Simulation summary

Calculations on the gas-phase silylation Ru(MeCp)2 + SiH4 → Ru(MeCp)(SiH3) + MeCpH (MeCpH: 1-methylcyclopentadiene) with ωB97X-D3(BJ) (remark: an atom bridges the metal and another atom in the product) yield a length of the new ruthenium–silicon bond in the first reaction product of 2.23 angstrom, a first-product Mayer bond order for the newly created Ru–Si bond of 1.12 and a Hirshfeld atomic charge of ruthenium in product 1 of 0.19 e.